Simulation summary

GdBi3O6 (space group P-4) was studied in r2SCAN, where its elastic shear modulus equals 21 GPa and its Young's modulus equals 52 GPa.
Within r2SCAN+rVV10, LaSrAsS (space group R3m) is found to have a D_calc of 4.83 g cm⁻³, an E_compound − E_competing phases of 75 meV atom⁻¹ and a cohesive energy (E_coh) of 5.16 eV per atom.
Y4Ca5Ge10 (space group Amm2) was studied in r2SCAN, where its ΔHf equals -0.8 eV per atom.
Within r2SCAN+rVV10, HfScAsP (space group P63/mmc) is found to have a compression modulus of 119 GPa.
the (0 0 1) TiZrSr2N4 surface (space group P4mm) was studied in r2SCAN, where its surface energy γ equals 0.8 J/m².
ZnBa2TeF4 (space group Amm2) was studied in r2SCAN, where its average volume per atom equals 20 Å3/atom.
NiFeTi2 (space group Fm-3m) was studied in r2SCAN, where its average volume per atom equals 13 Å3/atom.
When FeSi (phase not stated) is measured, the saturation moment per atom is 0.1 μB (5 K, disordered alloy, per Fe atom, magnetisation measurements). FeSi (space group P6/mmm) was studied in r2SCAN, where its magnetization M equals 0.0 μ_B/atom.
Pd7NaO12 (space group Im-3) was studied in r2SCAN, where its average volume per atom equals 11 Å3/atom.
KAgMo3O10 (space group Pnma) was studied in r2SCAN+U, where its ΔHf equals -1.8 eV per atom.
Within r2SCAN, NbGa2 (space group Cmmm) is found to have a D_calc of 7.99 g cm⁻³, an E_compound − E_competing phases of 45 meV atom⁻¹, a cohesive energy (E_coh) of 4.37 eV per atom and a N(EF) of 0.34 per eV per atom.
TiCu4Te4 (space group P-43m) was studied in r2SCAN+rVV10, where its magnetization M equals 0.0 μ_B/atom.
PaSbO4 (space group Pna21) was studied in r2SCAN, where its ΔHf equals -2.8 eV per atom.
Within r2SCAN, Au2Ta3C2 (space group P63/mmc) is found to have a ΔHf of -0.4 eV per atom.
ZrHf2C2F2 (space group R-3m) was studied in r2SCAN, where its magnetization M equals 0.0 μ_B/atom.
RaLa24As23 (space group C2) was studied in r2SCAN+rVV10, where its D_calc equals 6.56 g cm⁻³, its E_compound − E_competing phases equals 288 meV atom⁻¹, its cohesive energy (E_coh) equals 5.09 eV per atom and its N(EF) equals 0.54 per eV per atom.
Within HSE06+D3, Vac_S[0] in AlIn6Bi4TlS18 (space group Pm) is found to have a vacancy-induced change in total magnetic moment of 0.00 μ_B.
Within r2SCAN, the (1 2 0) Be4SeS3 surface (space group Pmn21) is found to have a surface energy γ of 0.6 J/m².
Ca2Ag3AuZr2O8 (space group P2) was studied in r2SCAN, where its D_calc equals 6.11 g cm⁻³ and its cohesive energy (E_coh) equals 5.44 eV per atom.
Mg30BaB42 (space group P-62m) was studied in r2SCAN, where its D_calc equals 2.47 g cm⁻³ and its E_compound − E_competing phases equals 35 meV atom⁻¹.
Within r2SCAN+U ΔSCF, scaled to measurement, NaLiGd2Mg2Si2O8F4 (space group I41/acd) is found to have an est. first 4f-to-5d transition energy of Ce(III) in absorption of 2.91 eV.
Experimentally, GeF2 (P212121) has a formation enthalpy of -157.35 kcal/mol (298 K). germanium(II) fluoride (space group P212121) was studied in r2SCAN, where its ΔHf equals -2.2 eV per atom.
Within r2SCAN+rVV10, the (0 0 1) NbVO10As2 surface (space group P4/n) is found to have an ionisation energy I at the semilocal level of 9.05 eV and a semilocal electron affinity χ = E_vac − EC of 6.78 eV.
Within RPBE, MoTaB2 (space group P21/m) is found to have an energy of nitrogen adsorption with the revised Perdew–Burke–Ernzerhof (RPBE) functional of -1.32 eV.